Calculated properties

HSE06 run on 4H-SiC, Ti_Si–N_i pair, most favourable atomic arrangement for each defect charge (remark: not checked against measurements) finished: relaxation volume (charge 0) = 14.7 Å³, slope of the formation energy with tensile biaxial strain in the (001) plane (charge 0) = -530 meV/%, slope of the formation energy with tensile strain under uniaxial stress along [100] (charge 0, minimum over orientations) = -266 meV/%, slope of the formation energy with tensile strain under uniaxial stress along [100] (charge 0, maximum over orientations) = -97 meV/%